When a two-dimensional structure of CoSeS in P3m1 (2 layers) is calculated with HSE06 hybrid DFT, the density of states within about 0.2 eV of the Fermi energy is 0.369 states/eV per atom.
When Ti4SiC2Sb in P-6m2 is calculated with vdW-DF, the density of states within about 0.2 eV of the Fermi energy is 0.535 states/eV per atom.
When the RuZn2Si(10-10) surface in P63/mmc (3.4 Å film) is calculated with r2SCAN meta-GGA (remark: doubtful), the density of states within about 0.2 eV of the Fermi energy is 0.401 states/eV per atom.
We ran DFT-LDA on NiAgIn2 in Imm2 and found that its density of states within about 0.2 eV of the Fermi energy is 0.445 states/eV per atom and its avg. Fermi velocity v_F is 7.280 10⁵ m/s.
We ran HSE06 hybrid DFT on the Y3NiIn5(10-10) surface in P-62m (19.1 Å film) and found that its density of states within about 0.2 eV of the Fermi energy is 0.370 states/eV per atom.
We ran r2SCAN meta-GGA on the MgHf2Ni2(100) surface in P4/mbm (14.4 Å film) and found that its density of states within about 0.2 eV of the Fermi energy is 0.723 states/eV per atom.
When the NbSi(001) surface in P213 (5.0 Å film) is calculated with r2SCAN+rVV10, the density of states within about 0.2 eV of the Fermi energy is 0.673 states/eV per atom.
We ran DFT (PBEsol) on the Au8In2Ge(001) surface in Immm (5.9 Å film) (remark: doubtful) and found that its density of states within about 0.2 eV of the Fermi energy is 0.343 states/eV per atom.
When the SrAu5Ga(100) surface in I-4m2 (10.7 Å film) is calculated with TASK, the density of states within about 0.2 eV of the Fermi energy is 0.260 states/eV per atom.
We ran r2SCAN meta-GGA on the (110) surface of Ti3Ni2 in P4/mmm (4.2 Å film) and found that its density of states within about 0.2 eV of the Fermi energy is 0.962 states/eV per atom.
When the (10-11) surface of PdAg3 in P63/mmc (10.1 Å film) is calculated with r2SCAN meta-GGA, the density of states within about 0.2 eV of the Fermi energy is 0.239 states/eV per atom.
We ran r2SCAN+rVV10 on the V5Cr4Zn(101) surface in P4/mmm (8.6 Å film) and found that its density of states within about 0.2 eV of the Fermi energy is 1.018 states/eV per atom.